Relaxed structures from a DFT study of these cases:
- As on Ga's site with added H near the interface of Al2O3 on As-terminated In0.5Ga0.5As(001)
- As on Ga's site near the interface of Al2O3 on As-terminated In0.5Ga0.5As(001)

They can include metastable forms and reference structures, such as a clean host or a free molecule. Learned potentials proposed many of the starting structures, and made any amorphous part.

A periodic cell (Al58As57Ga23H5In24O81, net moment 1 μB), relaxed in r2SCAN:
248
Lattice="11.849 0 0 0 11.7451 0 -0.5169 -0.4714 31.2563" pbc="T T T"
As 0.951 0.763 0.228
As 7.957 2.095 0.229
As 4.161 4.735 0.195
As 8.143 7.763 0.255
As 10.688 4.88 0.397
H 5.271 5.761 0.362
As 0.709 6.55 0.477
As 3.502 9.392 0.637
As 9.631 9.727 0.621
In 5.83 8.753 1.544
In -0.007 2.797 1.553
Ga 2.686 11.51 1.599
Ga 8.556 0.038 1.725
In 5.755 2.981 1.675
Ga 2.662 5.763 1.88
Ga 9.044 5.976 1.859
In 11.728 8.654 1.87
As 4.148 1.345 3.005
As 10.12 1.419 3.088
As 7.428 4.451 3.104
As 4.227 7.224 3.168
As 7.296 10.209 3.191
As 1.469 4.164 3.273
As 1.433 10.171 3.297
As 10.183 7.326 3.506
In 5.71 -0.038 4.622
Ga 8.736 2.863 4.56
Ga 2.9 2.784 4.654
In 5.761 5.76 4.683
Ga 2.854 8.677 4.657
In 11.627 11.665 4.655
In -0.068 5.688 4.757
Ga 8.698 8.798 4.752
As 1.46 1.369 6.087
As 7.374 1.398 6.07
As 10.091 4.26 6.123
As 7.339 7.27 6.144
As 4.18 10.188 6.112
As 4.223 4.246 6.164
As 1.504 7.23 6.162
As 10.081 10.224 6.194
Ga 2.816 -0.081 7.542
Ga 8.756 5.792 7.549
Ga 8.717 -0.048 7.602
In 5.829 2.813 7.643
In 11.715 2.815 7.6
Ga 2.847 5.749 7.593
In 5.769 8.745 7.626
In 11.713 8.705 7.607
As 7.46 4.312 9.044
As 1.438 10.266 9.015
As 4.199 1.319 9.061
As 10.108 1.364 9.081
As 1.461 4.306 9.063
As 4.186 7.224 9.059
As 10.092 7.235 9.068
As 7.378 10.218 9.083
Ga 2.831 8.805 10.397
Ga 2.809 2.789 10.483
In 11.645 5.704 10.539
In 5.849 5.77 10.474
Ga 8.737 8.736 10.546
In -0.145 -0.076 10.582
In 5.807 -0.088 10.604
Ga 8.797 2.854 10.554
As 1.287 7.482 11.78
As 4.35 4.15 11.872
As 7.4 1.442 12.042
As 1.419 1.453 12.029
As 7.358 7.247 12.004
As 4.218 10.097 11.98
As 10.101 10.196 12.04
As 10.164 4.211 12.116
As 3.046 6.145 12.905
Ga 2.818 -0.125 13.298
Ga 8.691 5.714 13.409
Ga 8.789 -0.001 13.489
In 5.805 2.803 13.635
In 5.799 8.674 13.585
In 11.618 8.693 13.567
H 2.111 5.246 13.734
In -0.06 2.847 13.774
As 1.412 10.294 14.804
As 4.102 1.242 14.863
As 10.014 7.081 14.912
As 4.042 7.168 14.942
As 7.449 10.266 14.893
As 7.332 4.414 15.075
As 10.137 1.336 15.166
As 1.457 4.131 15.478
Ga 8.77 8.722 16.314
Ga 2.77 8.889 16.279
In 5.636 -0.244 16.366
Ga 8.696 2.905 16.495
Ga 2.664 2.314 16.608
In 5.471 5.605 16.614
In 11.519 5.67 16.577
In -0.119 11.486 16.659
As 0.713 7.936 17.506
As 6.528 7.919 17.483
H 8.434 0.292 17.735
As 7.32 1.32 17.779
As 4.533 3.371 17.84
As 4.608 9.579 17.846
As 2.131 0.318 17.921
As 10.6 9.42 17.932
As 9.911 4.49 18.297
H 1.104 7.744 18.959
Al 2.969 3.96 19.455
O 9.609 -0.253 19.747
O 1.37 4.673 19.751
O 6.835 5.902 19.828
Al -0.198 3.742 19.864
Al 6.881 7.851 19.892
O -0.007 1.953 19.957
Al 8.586 5.705 19.988
Al 1.56 1.037 20.133
Al 7.472 1.737 20.205
O 6.917 9.631 20.155
O 4.545 0.388 20.303
O 8.733 7.485 20.408
Al 10.401 1.04 20.509
O 9.136 2.323 20.535
O 3.788 5.185 20.55
Al 8.327 10.661 20.511
Al 5.631 10.851 20.645
Al 4.508 2.022 20.683
O 2.707 2.502 20.673
O 6.13 2.816 20.702
Al 5.441 5.764 20.889
O 7.14 0.165 20.98
Al 2.099 5.857 21.039
O 5.424 7.534 21.083
O 1.119 -0.095 21.364
O 2.607 7.532 21.412
O 11.13 3.861 21.594
O 8.717 4.956 21.613
O 0.361 6.394 21.607
Al 9.826 8.24 21.66
O -0.326 8.895 21.862
O 9.108 9.864 21.883
Al 9.325 3.323 22.023
Al 4.116 8.337 22.01
O 4.717 10.055 22.012
O 10.484 0.73 22.29
O 6.218 5.144 22.411
Al 1.058 7.85 22.407
Al 0.631 10.397 22.409
O 4.414 2.677 22.462
Al 6.172 3.337 22.455
O 1.974 4.765 22.49
Al 0.174 4.984 22.63
O 7.787 2.555 22.654
Al 2.702 3.188 22.698
Al 7.909 5.906 22.923
O 9.28 7.16 22.991
O 1.918 9.391 23.052
Al 9.719 10.847 23.223
Al 11.404 1.84 23.338
O 1.227 2.433 23.299
Al 4.779 10.986 23.58
O 5.878 0.749 23.749
O 10.091 2.994 23.68
O 4.092 7.724 23.714
O 11.387 10.721 23.845
O 8.457 0.02 24.015
Al 7.462 1.479 24.015
O 3.519 0.523 24.109
O 1.226 7.282 24.101
O 7.083 7.068 24.225
O 6.102 3.156 24.308
O 11.431 5.167 24.315
Al 4.624 1.95 24.423
O 8.302 4.858 24.384
O 6.12 10.007 24.366
O 9.042 9.436 24.532
O 3.219 3.299 24.597
Al 8.804 7.714 24.625
Al 2.574 8.559 24.57
Al 5.387 7.189 24.777
O 3.754 9.973 24.849
Al 9.946 4.294 24.897
O -0.033 1.403 25.017
Al 7.7 10.444 24.96
Al 6.67 4.627 25.102
Al 1.525 2.402 25.192
O 5.112 5.484 25.261
Al 0.821 6.046 25.329
Al -0.139 -0.282 25.411
Al 3.009 -0.289 25.667
O 7.891 1.666 25.806
Al 3.602 4.613 25.792
O 2.49 5.908 25.939
O 1.35 10.745 25.946
O 9.567 6.96 25.96
Al 5.305 9.851 25.988
O 0.984 3.715 26.215
O 2.449 1.313 26.274
O 4.932 1.974 26.254
O 5.321 8.091 26.31
O 2.233 8.44 26.328
O 9.856 3.455 26.445
O 10.309 0.037 26.487
Al 9.52 1.666 26.599
O 7.094 10.259 26.596
O 6.818 4.093 26.749
Al 6.547 2.329 26.758
O 0.301 6.692 26.908
O 4.408 11.121 26.872
Al 10.595 7.54 27.233
O 11.145 9.242 27.262
Al 1.138 9.555 27.348
O 3.507 3.856 27.44
Al 3.497 2.037 27.527
Al 2.151 6.98 27.475
Al 1.108 3.665 27.96
Al 5.212 7.619 28.044
Al 10.616 10.813 27.991
O 3.84 6.529 28.249
Al 9.694 3.709 28.296
Al 6.761 4.846 28.342
Al 7.678 10.021 28.26
O 9.376 1.933 28.371
O 6.893 2.018 28.421
O 6.594 6.581 28.423
O 8.395 8.469 28.37
O 0.453 11.124 28.382
O 1.844 2.134 28.602
Al 4.745 11.223 28.638
O 11.356 4.108 28.667
O 1.69 5.291 28.693
O 1.772 8.44 28.667
O 9.04 11.115 28.719
O 8.467 4.91 28.76
O 10.341 6.76 28.829
O 4.704 9.161 28.771
O 4.446 1.341 28.898
Al 3.623 4.891 28.964
O 6.538 11.177 29.016
Al 8.443 6.863 29.09
Al 7.998 0.809 29.203
O 5.424 4.096 29.202
O 2.967 11.037 29.167
Al 1.547 0.463 29.339
Al -0.082 5.736 29.336
Al 3.062 9.277 29.578
Al 5.666 2.356 29.694
H 9.545 9.438 30.447

A periodic cell (Al58As57Ga23H5In24O81, net moment 1 μB), relaxed in r2SCAN:
248
Lattice="11.849 0 0 0 11.7451 0 -0.5169 -0.4714 31.2563" pbc="T T T"
As 0.944 0.759 0.225
As 7.951 2.088 0.231
As 4.151 4.726 0.196
As 8.133 7.759 0.253
As 10.674 4.868 0.397
H 5.26 5.752 0.374
As 0.696 6.535 0.48
As 3.491 9.381 0.636
As 9.619 9.721 0.624
In 5.816 8.741 1.549
In -0.023 2.786 1.556
Ga 2.671 11.497 1.599
Ga 8.541 0.028 1.73
In 5.743 2.97 1.675
Ga 2.647 5.745 1.886
Ga 9.029 5.967 1.857
In 11.717 8.643 1.868
As 4.134 1.334 3.003
As 10.106 1.409 3.094
As 7.414 4.441 3.105
As 4.212 7.209 3.171
As 7.282 10.196 3.196
As 1.448 4.15 3.281
As 1.418 10.159 3.298
As 10.17 7.315 3.503
In 5.691 -0.049 4.624
Ga 8.72 2.855 4.564
Ga 2.882 2.764 4.655
In 5.748 5.747 4.687
Ga 2.835 8.658 4.657
In 11.612 11.651 4.658
In 11.755 5.675 4.764
Ga 8.687 8.783 4.753
As 1.444 1.349 6.095
As 7.358 1.387 6.071
As 10.063 4.253 6.139
As 7.332 7.253 6.146
As 4.16 10.171 6.108
As 4.205 4.228 6.16
As 1.483 7.213 6.165
As 10.067 10.211 6.197
Ga 2.788 11.625 7.547
Ga 8.703 -0.057 7.602
In 5.809 2.8 7.642
In 11.703 2.811 7.598
Ga 2.826 5.724 7.59
Ga 8.726 5.778 7.581
In 5.764 8.738 7.613
In 11.69 8.684 7.613
As 4.183 1.284 9.044
As 4.178 7.213 9.03
As 1.425 10.219 9.034
As 10.094 1.361 9.074
As 1.442 4.294 9.073
As 7.403 4.31 9.077
As 10.078 7.219 9.09
As 7.364 10.207 9.081
Ga 2.832 8.745 10.412
Ga 2.794 2.745 10.453
Ga 8.781 2.853 10.546
In 5.779 5.781 10.508
In -0.172 -0.103 10.567
In 5.798 -0.098 10.604
In 11.673 5.738 10.574
Ga 8.717 8.731 10.552
As 1.388 7.397 11.85
As 4.321 4.077 11.865
As 1.411 1.413 12.009
As 7.4 1.433 12.034
As 7.328 7.237 12.01
As 4.192 10.097 11.966
As 10.074 10.2 12.044
As 10.137 4.233 12.096
H 3.349 4.924 12.69
Ga 2.792 -0.151 13.316
Ga 8.668 5.718 13.424
Ga 8.76 -0.016 13.491
In -0.196 8.686 13.51
In 5.821 2.797 13.621
In 5.718 8.639 13.552
In -0.101 2.818 13.688
As 1.896 6.266 14.066
As 4.14 1.208 14.837
As 1.415 10.272 14.835
As 9.991 7.126 14.884
As 7.407 10.233 14.876
As 3.946 7.17 15.015
As 7.306 4.431 15.08
As 10.122 1.347 15.16
As 1.422 4.056 15.451
Ga 8.754 8.733 16.311
In 5.668 -0.234 16.38
Ga 2.819 8.932 16.369
Ga 8.699 2.938 16.49
In 11.525 5.744 16.528
In -0.127 -0.25 16.646
Ga 2.765 2.286 16.579
In 5.445 5.646 16.62
As 6.523 7.944 17.503
As 0.722 7.968 17.529
H 8.457 0.323 17.733
As 7.338 1.347 17.77
As 4.555 3.402 17.839
As 2.116 0.351 17.914
As 10.588 9.438 17.931
As 4.659 9.641 17.93
As 9.944 4.508 18.273
H 1.035 7.721 18.993
Al 2.981 3.958 19.459
O 1.382 4.673 19.75
O 9.604 -0.247 19.753
O 6.853 5.893 19.827
Al -0.188 3.746 19.862
Al 6.901 7.84 19.904
O -0.003 1.957 19.961
Al 8.605 5.7 19.984
Al 1.569 1.047 20.138
Al 7.469 1.74 20.2
O 6.937 9.611 20.174
O 4.513 0.385 20.321
O 8.751 7.477 20.408
Al 10.401 1.046 20.509
O 9.135 2.329 20.53
Al 8.323 10.665 20.519
O 3.8 5.18 20.554
Al 5.603 10.824 20.586
Al 4.506 2.01 20.72
O 2.717 2.509 20.678
O 6.123 2.812 20.709
O 7.115 0.162 20.943
Al 5.456 5.754 20.887
Al 2.109 5.857 21.04
O 5.438 7.522 21.087
O 1.125 -0.091 21.361
O 2.616 7.532 21.409
O 11.136 3.866 21.591
O 8.727 4.956 21.613
O 0.369 6.396 21.603
Al 9.834 8.244 21.661
O -0.318 8.898 21.858
O 9.116 9.868 21.886
Al 9.331 3.323 22.023
Al 4.129 8.33 22.007
O 4.72 10.046 21.998
O 10.487 0.737 22.29
O 6.229 5.14 22.412
Al 1.067 7.854 22.402
Al 0.638 10.4 22.405
O 4.418 2.679 22.479
Al 6.18 3.336 22.461
O 1.98 4.771 22.494
Al 0.178 4.989 22.63
O 7.794 2.552 22.653
Al 2.707 3.199 22.716
Al 7.918 5.905 22.923
O 9.286 7.162 22.991
O 1.922 9.394 23.049
Al 9.726 10.851 23.224
Al 11.409 1.843 23.34
O 1.231 2.438 23.304
Al 4.788 10.985 23.563
O 5.885 0.751 23.747
O 10.098 2.999 23.68
O 4.098 7.722 23.712
O 11.395 10.726 23.842
O 8.462 0.021 24.015
Al 7.468 1.48 24.018
O 3.526 0.524 24.105
O 1.232 7.286 24.097
O 7.089 7.066 24.227
O 6.111 3.156 24.313
O 11.437 5.17 24.315
Al 4.631 1.948 24.425
O 8.309 4.859 24.385
O 6.125 10.006 24.357
O 9.049 9.437 24.534
O 3.222 3.303 24.603
Al 8.809 7.715 24.626
Al 2.58 8.562 24.566
Al 5.392 7.189 24.777
O 3.76 9.974 24.842
Al 9.953 4.297 24.9
O -0.03 1.404 25.018
Al 7.704 10.443 24.955
Al 6.677 4.63 25.104
Al 1.527 2.402 25.198
O 5.117 5.485 25.262
Al 0.824 6.055 25.327
Al -0.134 -0.282 25.411
Al 3.016 -0.289 25.661
O 7.897 1.668 25.808
Al 3.607 4.615 25.797
O 2.491 5.907 25.939
O 1.356 10.746 25.942
O 9.573 6.959 25.959
Al 5.309 9.853 25.98
O 0.985 3.71 26.222
O 2.455 1.312 26.273
O 4.937 1.974 26.255
O 5.324 8.094 26.309
O 2.239 8.441 26.325
O 9.86 3.457 26.448
O 10.314 0.038 26.487
Al 9.526 1.667 26.601
O 7.097 10.26 26.591
Al 6.552 2.331 26.759
O 6.821 4.094 26.751
O 0.305 6.697 26.908
O 4.41 11.119 26.87
Al 10.598 7.542 27.235
O 11.15 9.244 27.261
Al 1.143 9.556 27.345
O 3.513 3.856 27.442
Al 3.501 2.037 27.527
Al 2.155 6.982 27.473
Al 1.109 3.663 27.965
Al 5.213 7.621 28.042
Al 10.621 10.814 27.991
O 3.843 6.529 28.248
Al 9.696 3.709 28.299
Al 6.762 4.848 28.344
Al 7.683 10.021 28.254
O 9.38 1.934 28.373
O 6.898 2.02 28.422
O 6.596 6.583 28.421
O 8.401 8.469 28.366
O 0.459 11.125 28.379
O 1.848 2.134 28.604
Al 4.749 11.221 28.636
O 11.358 4.108 28.672
O 1.693 5.292 28.695
O 1.775 8.442 28.664
O 9.044 11.114 28.718
O 8.469 4.913 28.76
O 10.344 6.761 28.83
O 4.707 9.161 28.774
O 4.451 1.34 28.896
Al 3.624 4.892 28.966
O 6.542 11.176 29.01
Al 8.445 6.864 29.088
Al 8.001 0.809 29.203
O 5.427 4.097 29.207
O 2.972 11.038 29.171
Al 1.551 0.462 29.34
Al -0.079 5.737 29.336
Al 3.064 9.277 29.579
Al 5.669 2.356 29.695
H 9.529 9.441 30.451

A periodic cell (Al58As57Ga23H5In24O81, charge -1), relaxed in r2SCAN:
248
Lattice="11.849 0 0 0 11.7451 0 -0.5169 -0.4714 31.2563" pbc="T T T"
As 0.953 0.755 0.22
As 7.954 2.085 0.224
As 4.154 4.708 0.181
As 8.138 7.748 0.246
As 10.675 4.852 0.386
H 5.264 5.732 0.36
As 0.694 6.527 0.472
As 3.496 9.378 0.63
As 9.625 9.71 0.615
In 5.817 8.73 1.549
In -0.018 2.777 1.559
Ga 2.675 11.49 1.602
Ga 8.551 0.019 1.721
In 5.749 2.954 1.681
Ga 2.651 5.735 1.867
Ga 9.034 5.952 1.851
In 11.714 8.63 1.876
As 4.139 1.321 3.008
As 10.111 1.394 3.086
As 7.419 4.431 3.103
As 4.213 7.19 3.157
As 7.29 10.189 3.183
As 1.462 4.145 3.268
As 1.422 10.147 3.296
As 10.168 7.298 3.505
In 5.702 -0.068 4.629
Ga 8.729 2.838 4.563
Ga 2.89 2.766 4.658
In 5.746 5.734 4.687
Ga 2.842 8.641 4.652
In 11.615 11.64 4.662
In -0.076 5.664 4.763
Ga 8.682 8.772 4.755
As 1.448 1.352 6.078
As 7.365 1.375 6.068
As 10.085 4.231 6.122
As 7.317 7.25 6.143
As 4.175 10.138 6.098
As 4.211 4.223 6.171
As 1.491 7.206 6.167
As 10.067 10.198 6.194
Ga 8.743 5.769 7.543
Ga 2.809 11.626 7.509
Ga 8.704 -0.073 7.612
In 11.716 2.798 7.616
Ga 2.835 5.728 7.614
In 11.693 8.676 7.622
In 5.82 2.786 7.655
In 5.747 8.706 7.654
As 4.193 1.25 9.023
As 7.451 4.297 9.04
As 1.423 10.259 8.992
As 10.101 1.341 9.082
As 1.466 4.274 9.085
As 4.166 7.194 9.094
As 10.069 7.199 9.068
As 7.366 10.189 9.089
Ga 2.782 8.798 10.407
Ga 2.851 2.725 10.474
In 5.808 5.687 10.516
In -0.158 -0.108 10.59
In 5.793 -0.117 10.618
Ga 8.79 2.841 10.553
In 11.653 5.706 10.554
Ga 8.715 8.701 10.565
As 1.231 7.51 11.791
As 4.311 4.065 11.878
As 1.415 1.423 12.02
As 7.407 1.416 12.037
As 7.31 7.227 12.018
As 4.2 10.073 11.996
As 10.153 4.21 12.115
As 10.088 10.171 12.052
As 3.147 6.282 12.823
Ga 2.81 -0.138 13.317
Ga 8.676 5.719 13.413
Ga 8.797 -0.004 13.48
In 5.797 2.785 13.592
H 2.203 5.365 13.591
In 5.76 8.649 13.646
In 11.617 8.696 13.593
In -0.034 2.863 13.755
As 4.107 1.241 14.869
As 9.999 7.087 14.929
As 1.423 10.286 14.85
As 7.452 10.269 14.892
As 3.966 7.213 15.029
As 10.148 1.358 15.149
As 7.301 4.42 15.061
As 1.504 4.183 15.419
Ga 8.771 8.743 16.334
In 5.656 -0.225 16.367
Ga 2.794 8.93 16.391
Ga 8.702 2.935 16.462
Ga 2.665 2.357 16.589
In 5.455 5.66 16.602
In 11.552 5.686 16.556
In -0.122 -0.235 16.662
As 6.549 7.948 17.523
As 0.708 7.957 17.547
H 8.454 0.325 17.727
As 7.34 1.353 17.755
As 4.542 3.393 17.843
As 2.127 0.367 17.919
As 4.678 9.646 17.941
As 10.597 9.447 17.95
As 9.933 4.507 18.289
H 1.048 7.726 19.008
Al 2.971 3.969 19.451
O 9.597 -0.243 19.76
O 1.374 4.681 19.756
O 6.856 5.895 19.843
Al -0.195 3.748 19.862
Al 6.905 7.842 19.914
O -0.006 1.959 19.969
Al 8.609 5.702 19.988
Al 1.569 1.048 20.139
Al 7.472 1.742 20.175
O 6.935 9.607 20.203
O 4.504 0.403 20.334
O 8.754 7.478 20.42
Al 10.399 1.048 20.508
O 9.133 2.328 20.537
Al 8.314 10.67 20.525
O 3.794 5.187 20.558
Al 5.585 10.826 20.559
Al 4.514 2.043 20.672
O 2.704 2.525 20.698
O 6.143 2.826 20.7
O 7.104 0.17 20.927
Al 5.454 5.754 20.89
Al 2.105 5.862 21.041
O 5.435 7.52 21.095
O 1.124 -0.084 21.372
O 2.61 7.537 21.413
O 11.138 3.861 21.599
O 8.732 4.958 21.619
O 0.364 6.4 21.61
Al 9.834 8.25 21.662
O -0.318 8.902 21.864
O 9.118 9.876 21.891
Al 9.329 3.323 22.024
Al 4.127 8.333 22.003
O 4.708 10.05 21.989
O 10.486 0.738 22.292
O 6.231 5.142 22.42
Al 1.063 7.855 22.408
Al 0.637 10.402 22.408
O 4.428 2.689 22.464
Al 6.184 3.335 22.454
O 1.979 4.774 22.496
Al 0.179 4.988 22.63
O 7.797 2.557 22.663
Al 2.706 3.19 22.668
Al 7.921 5.91 22.921
O 9.289 7.167 22.996
O 1.917 9.396 23.057
Al 9.73 10.865 23.22
Al 11.414 1.85 23.331
O 1.235 2.441 23.293
Al 4.786 10.991 23.549
O 10.098 2.997 23.684
O 4.096 7.726 23.711
O 5.884 0.751 23.751
O 11.394 10.729 23.846
O 8.46 0.023 24.014
Al 7.466 1.483 24.018
O 3.524 0.528 24.095
O 1.233 7.284 24.102
O 7.09 7.07 24.228
O 6.11 3.156 24.312
O 11.435 5.171 24.315
O 6.123 10.006 24.347
Al 4.628 1.956 24.411
O 8.311 4.864 24.386
O 9.05 9.439 24.54
O 3.225 3.304 24.593
Al 8.81 7.718 24.627
Al 2.581 8.563 24.565
Al 5.392 7.192 24.771
O 3.76 9.98 24.837
Al 9.952 4.297 24.897
Al 7.7 10.443 24.946
O -0.02 1.412 25.011
Al 6.676 4.633 25.095
Al 1.538 2.412 25.18
O 5.117 5.488 25.258
Al 0.83 6.045 25.327
Al -0.128 -0.271 25.407
Al 3.017 -0.283 25.653
O 7.898 1.67 25.808
Al 3.608 4.615 25.786
O 2.499 5.913 25.937
O 1.358 10.752 25.941
O 9.573 6.962 25.961
Al 5.305 9.857 25.969
O 4.936 1.977 26.248
O 0.993 3.724 26.207
O 2.455 1.318 26.265
O 5.322 8.099 26.302
O 2.242 8.446 26.324
O 9.863 3.459 26.448
O 10.321 0.048 26.485
Al 9.525 1.672 26.6
O 7.093 10.263 26.583
O 6.822 4.098 26.743
Al 6.55 2.336 26.752
O 0.31 6.697 26.905
O 4.41 11.123 26.863
Al 10.604 7.544 27.23
O 11.152 9.246 27.258
Al 1.146 9.562 27.343
O 3.511 3.859 27.435
Al 3.503 2.039 27.518
Al 2.159 6.986 27.47
Al 1.116 3.67 27.953
Al 5.215 7.626 28.035
Al 10.622 10.818 27.986
O 3.846 6.534 28.246
Al 7.681 10.025 28.245
Al 9.7 3.712 28.3
Al 6.765 4.852 28.334
O 9.381 1.938 28.372
O 6.896 2.023 28.416
O 6.598 6.587 28.409
O 8.399 8.474 28.362
O 0.46 11.128 28.375
O 1.847 2.137 28.595
Al 4.749 11.225 28.629
O 11.364 4.113 28.66
O 1.697 5.296 28.688
O 1.777 8.445 28.662
O 9.043 11.118 28.708
O 8.472 4.917 28.752
O 10.347 6.765 28.825
O 4.708 9.165 28.767
O 4.45 1.344 28.89
Al 3.628 4.893 28.96
O 6.541 11.179 29.003
Al 8.447 6.868 29.084
Al 7.999 0.812 29.198
O 5.431 4.103 29.195
O 2.972 11.04 29.163
Al 1.553 0.466 29.336
Al -0.075 5.741 29.33
Al 3.067 9.28 29.577
Al 5.668 2.361 29.692
H 9.546 9.422 30.444

A periodic cell (Al58As57Ga23H5In24O81, charge -1), relaxed in r2SCAN:
248
Lattice="11.849 0 0 0 11.7451 0 -0.5169 -0.4714 31.2563" pbc="T T T"
As 0.95 0.755 0.218
As 7.959 2.093 0.229
As 4.153 4.713 0.18
As 8.137 7.753 0.244
As 10.677 4.848 0.383
H 5.263 5.736 0.365
As 0.696 6.524 0.478
As 3.493 9.373 0.628
As 9.625 9.713 0.617
In -0.019 2.775 1.561
In 5.814 8.731 1.552
Ga 2.671 11.486 1.6
Ga 8.55 0.019 1.726
In 5.745 2.954 1.68
Ga 9.031 5.95 1.843
Ga 2.651 5.73 1.878
In 11.712 8.628 1.876
As 4.135 1.317 2.998
As 10.112 1.393 3.089
As 7.416 4.43 3.098
As 4.213 7.189 3.163
As 7.288 10.187 3.185
As 1.46 4.137 3.274
As 1.419 10.145 3.293
As 10.164 7.293 3.498
In 5.695 -0.067 4.624
Ga 8.724 2.837 4.562
Ga 2.888 2.749 4.661
In 5.747 5.726 4.689
Ga 2.835 8.64 4.656
In 11.615 11.636 4.665
In 11.767 5.663 4.762
Ga 8.681 8.763 4.754
As 1.453 1.33 6.089
As 7.362 1.369 6.063
As 10.08 4.228 6.119
As 7.324 7.237 6.143
As 4.166 10.147 6.095
As 4.211 4.208 6.164
As 1.486 7.201 6.164
As 10.065 10.19 6.19
Ga 2.797 11.599 7.546
Ga 8.703 -0.081 7.604
In 11.722 2.801 7.602
Ga 2.83 5.711 7.606
Ga 8.738 5.75 7.558
In 5.743 8.705 7.629
In 11.687 8.671 7.624
In 5.813 2.77 7.654
As 4.187 1.249 9.042
As 7.429 4.287 9.049
As 1.425 10.208 9.029
As 10.104 1.342 9.059
As 1.445 4.282 9.073
As 4.148 7.213 9.052
As 10.072 7.187 9.071
As 7.359 10.178 9.073
Ga 2.874 2.786 10.461
Ga 8.795 2.831 10.535
In 5.762 5.718 10.475
Ga 2.707 8.676 10.477
Ga 8.716 8.694 10.541
In -0.155 -0.104 10.564
In 5.786 -0.147 10.612
In -0.119 5.805 10.587
As 4.256 4.177 11.888
As 1.448 1.415 11.995
As 7.433 1.374 12.011
As 1.528 7.208 11.986
As 7.32 7.188 11.984
As 4.166 10.048 11.972
As 10.108 10.148 12.015
As 10.162 4.233 12.06
Ga 2.804 -0.163 13.33
H 2.036 5.574 13.338
Ga 8.675 5.682 13.407
In -0.114 8.608 13.388
Ga 8.766 -0.094 13.457
In 5.796 2.798 13.473
In 5.664 8.529 13.547
In -0.126 2.774 13.654
As 3.043 4.869 14.261
As 4.135 1.245 14.829
As 10.011 7.137 14.827
As 1.397 10.236 14.81
As 7.385 10.174 14.83
As 7.296 4.374 15.038
As 10.117 1.278 15.127
As 3.929 7.053 15.081
As 1.176 3.92 15.685
Ga 8.777 8.732 16.279
Ga 2.79 8.886 16.323
In 5.654 11.479 16.32
Ga 8.674 2.872 16.422
In 5.555 5.676 16.638
In 11.402 5.796 16.583
In -0.115 11.463 16.63
Ga 2.764 2.224 16.654
As 0.706 7.97 17.548
As 6.606 7.955 17.53
H 8.446 0.277 17.723
As 7.331 1.305 17.754
As 2.119 0.275 17.945
As 4.557 3.395 17.878
As 10.577 9.436 17.93
As 4.663 9.592 17.873
As 9.897 4.496 18.298
H 1.026 7.708 19.008
Al 2.969 3.992 19.456
O 9.613 -0.228 19.759
O 1.373 4.705 19.752
Al -0.197 3.77 19.858
O 6.847 5.923 19.854
Al 6.905 7.873 19.922
O 0.002 1.979 19.955
Al 8.598 5.72 19.995
Al 1.569 1.059 20.138
Al 7.489 1.752 20.174
O 6.929 9.645 20.2
O 4.546 0.427 20.308
O 8.75 7.498 20.43
Al 10.411 1.065 20.509
O 9.145 2.345 20.535
Al 8.332 10.685 20.524
Al 4.529 2.077 20.621
O 3.794 5.213 20.556
Al 5.624 10.874 20.62
O 2.702 2.533 20.683
O 6.169 2.845 20.692
Al 5.449 5.785 20.903
O 7.14 0.193 20.965
Al 2.104 5.883 21.042
O 5.434 7.553 21.102
O 1.121 -0.062 21.379
O 2.612 7.558 21.414
O 11.141 3.878 21.595
O 8.732 4.974 21.624
O 0.367 6.416 21.616
Al 9.838 8.262 21.67
O -0.314 8.919 21.865
O 9.123 9.888 21.894
Al 9.334 3.34 22.026
Al 4.122 8.363 22.01
O 4.713 10.082 22.003
O 10.49 0.756 22.294
O 4.434 2.709 22.438
Al 6.188 3.35 22.446
O 6.23 5.161 22.423
Al 1.067 7.874 22.41
Al 0.639 10.42 22.413
O 1.985 4.786 22.489
Al 0.185 4.999 22.631
O 7.804 2.577 22.667
Al 2.714 3.201 22.66
Al 7.923 5.925 22.927
O 9.294 7.18 23.002
O 1.926 9.416 23.055
Al 9.731 10.88 23.224
Al 11.42 1.865 23.333
O 1.24 2.459 23.29
Al 4.787 11.012 23.568
O 5.886 0.769 23.75
O 10.107 3.017 23.684
O 4.098 7.747 23.714
O 11.395 10.742 23.848
O 8.463 0.041 24.019
Al 7.468 1.501 24.02
O 3.526 0.547 24.102
O 1.235 7.308 24.103
O 7.093 7.089 24.228
O 6.11 3.171 24.306
O 11.441 5.188 24.316
Al 4.632 1.974 24.415
O 8.313 4.879 24.391
O 6.126 10.027 24.357
O 9.051 9.455 24.541
O 3.233 3.317 24.588
Al 8.812 7.735 24.632
Al 2.584 8.583 24.57
Al 5.395 7.207 24.773
O 3.763 9.998 24.844
Al 9.957 4.314 24.901
O -0.01 1.423 25.009
Al 7.705 10.461 24.955
Al 6.676 4.644 25.096
Al 1.546 2.425 25.179
O 5.119 5.503 25.258
Al 0.83 6.069 25.326
Al -0.125 -0.257 25.411
Al 3.02 -0.266 25.661
O 7.897 1.685 25.811
Al 3.608 4.629 25.785
O 2.499 5.927 25.935
O 1.362 10.763 25.94
O 9.576 6.978 25.964
Al 5.311 9.871 25.98
O 0.999 3.732 26.208
O 2.459 1.334 26.27
O 4.939 1.992 26.251
O 5.325 8.112 26.304
O 2.247 8.46 26.328
O 9.866 3.473 26.45
O 10.324 0.065 26.487
Al 9.524 1.687 26.604
O 7.099 10.275 26.591
O 6.822 4.11 26.744
Al 6.552 2.348 26.76
O 0.311 6.716 26.904
O 4.415 11.14 26.869
Al 10.604 7.561 27.236
O 11.155 9.263 27.261
Al 1.149 9.575 27.345
O 3.514 3.874 27.435
Al 3.506 2.054 27.524
Al 2.159 6.998 27.474
Al 1.12 3.683 27.953
Al 5.217 7.638 28.038
Al 10.627 10.835 27.989
O 3.848 6.547 28.246
Al 9.704 3.725 28.307
Al 6.768 4.867 28.335
Al 7.688 10.036 28.253
O 6.899 2.037 28.423
O 9.383 1.951 28.375
O 6.602 6.602 28.408
O 8.409 8.485 28.362
O 0.467 11.145 28.372
O 1.853 2.152 28.599
Al 4.753 11.239 28.635
O 11.369 4.125 28.66
O 1.699 5.313 28.685
O 1.779 8.459 28.663
O 9.048 11.132 28.711
O 8.474 4.931 28.751
O 10.353 6.776 28.829
O 4.711 9.179 28.767
O 4.455 1.359 28.893
Al 3.632 4.907 28.962
O 6.546 11.19 29.008
Al 8.452 6.88 29.088
Al 8.002 0.824 29.206
O 5.434 4.117 29.196
O 2.978 11.053 29.168
Al 1.557 0.48 29.341
Al -0.071 5.751 29.336
Al 3.07 9.292 29.579
Al 5.671 2.377 29.7
H 9.548 9.428 30.445
